NbGeTe4 (Cmc21); rVV10; lowest zone-centre optic mode frequency (negative when imaginary) -26.41 cm^-1
hexagonal Mg3Pt2PdGa3 (No. 189); SevenNet-0 (machine-learned potential) (remark: doubtful: it relaxed to a cell whose proportions differ from the given one's by over 8%); lowest zone-centre optic mode frequency (negative when imaginary) 69.03 cm^-1
monoclinic Mn3Fe4 (No. 12); DFT (PBEsol); lowest zone-centre optic mode frequency (negative when imaginary) 119.7 cm^-1
monoclinic W2Mo3S6Se4 (No. 8); rVV10; lowest zone-centre optic mode frequency (negative when imaginary) 57.86 cm^-1
trigonal Ca2NiC2 (No. 164); PET-OMat-S (machine-learned potential); lowest zone-centre optic mode frequency (negative when imaginary) 79.83 cm^-1
tetragonal Au6AgIn2 (No. 136); PET-OMAD-S (machine-learned potential); lowest zone-centre optic mode frequency (negative when imaginary) 31.52 cm^-1
tetragonal Ti2TaGe (No. 123); DFT (PBEsol); lowest zone-centre optic mode frequency (negative when imaginary) 149.5 cm^-1
tetragonal NiIn3 (No. 136); DFT (r2SCAN); lowest zone-centre optic mode frequency (negative when imaginary) 20.79 cm^-1
mu-Nb7Fe6; MACE-MPA-0 (machine-learned potential); lowest zone-centre optic mode frequency (negative when imaginary) 73.22 cm^-1
orthorhombic Mg2YIn3 (No. 65); DFT (PBEsol); lowest zone-centre optic mode frequency (negative when imaginary) 79.11 cm^-1
hexagonal Zr2VCo3 (No. 194); DFT (PBEsol); lowest zone-centre optic mode frequency (negative when imaginary) 74.72 cm^-1
trigonal Pt3Cu2 (No. 164); DFT (PBEsol); lowest zone-centre optic mode frequency (negative when imaginary) 40.04 cm^-1